DFT results

Ti2AuGa3 (Imm2) / r²SCAN / reflectance dip wavelength 400 nm / dip reflectivity R_dip 45 %
NiAs-type IrSb / r²SCAN / shear modulus 66.9 GPa / elastic modulus (E) 178 GPa / lateral contraction ratio ν 0.33 / mass per unit volume 13.3 g/cm3 / bulk modulus (K) 178 GPa / universal anisotropic index 0.60
AcCrGeO6 (P-31c) / r2SCAN+U / electron effective mass m* 4.10 m_e
Y2O2Te (yttrium oxytelluride) (I4/mmm) / r2SCAN shifted to the HSE06 gap / ordinary-ray index of refraction at a wavelength of 589 nm 2.79 / refractive index at 589 nm for light polarized along c 2.44
La2Ir4Sn3Sb (P-4m2) / r²SCAN / 450 nm reflectance 42 % / 550 nm reflectance 46 % / 633 nm reflectance 48 % / 650 nm reflectance 48 %
Sc6SnAs2Te3 (C2/m) / r²SCAN / tellurium 5p occupation number per atom 4.7 / centroid of the occupied Te 5p PDOS (E_F = 0) -4.01 eV
Ce3YN4 (Cmmm) / r²SCAN / absorptive part of the interband relative permittivity at 0.5 eV 19 / absorptive part of the interband relative permittivity at 0.75 eV 12 / absorptive part of the interband relative permittivity at 1 eV 8.1 / absorptive part of the interband relative permittivity at 1.25 eV 4.8 / absorptive part of the interband relative permittivity at 1.5 eV 4.3 / absorptive part of the interband relative permittivity at 2 eV 4.3
MgCu8Ga3 (P3m1) / r²SCAN / absorptive part of the interband relative permittivity at 0.5 eV 154 / absorptive part of the interband relative permittivity at 0.75 eV 87 / absorptive part of the interband relative permittivity at 1 eV 44 / absorptive part of the interband relative permittivity at 1.25 eV 39 / absorptive part of the interband relative permittivity at 1.5 eV 38 / absorptive part of the interband relative permittivity at 2 eV 21